Calculated properties

Formula  Case  Theory  Remark  Reaction energy (from the separated reactants to the adsorbed products) [eV]  Reaction energy (from the separated reactants to the separated products) [eV]  Reaction energy (from the separated reactants to the separated products, with the surface annealed) [eV]  Desorption energy of the gaseous product [eV]
hydroxylated monoclinic HfO2(-111), with 2.3 terminal OH and 2.3 bridging OH per nm²  reaction O-H* + Hf(NEtMe)4 → O-Hf(NEtMe)3* + HNEtMe (Hf(NEtMe)4 = tetrakis(ethylmethylamido)hafnium), 1.31 nm² cell  rev-vdW-DF2//r2SCAN+rVV10  not checked against measurements  -2.47  -2.12  -2.38  0.36